Simulation summary

* Mn2Ge2Se2TeS in Pm, No. 6: rVV10 (remark: not the ground state) formation enthalpy -0.19 eV atom⁻¹
* trigonal GeSb4Te7: PBEsol (remark: doubtful: it includes the strain energy of another functional's geometry) formation enthalpy -0.11 eV atom⁻¹; vs expt.: formation enthalpy -135.32 kJ/mol (layered tetradymite-like, 298 K, silver-saturated, extrapolated from 455-505 K, EMF of galvanic cells)
* ZrFePd in Imma, No. 74: SCAN (remark: doubtful: it includes the strain energy of another functional's geometry) formation enthalpy -0.43 eV atom⁻¹
* Ta3NbC4 in I4/mmm, No. 139: optB88-vdW (remark: doubtful: it includes the strain energy of another functional's geometry) formation enthalpy -0.72 eV atom⁻¹
* Mn2Sb in P4/nmm, spins ferromagnetic: WC (remark: doubtful: it includes the strain energy of another functional's geometry) formation enthalpy 0.13 eV atom⁻¹; vs expt.: Mn2Sb (P4/nmm): formation enthalpy -7.8 kcal/mol (298 K)
* W2MnB2 in P4/mbm, No. 127: MACE-MPA-0 (machine-learned potential) formation enthalpy -0.42 eV atom⁻¹
* SnPtSe4 in P-3m1, No. 164: PBE (remark: doubtful: it includes the strain energy of another functional's geometry) formation enthalpy -0.33 eV atom⁻¹
* ZrNb2 in I4/mmm, No. 139: PET-OMat-S (machine-learned potential) formation enthalpy 0.03 eV atom⁻¹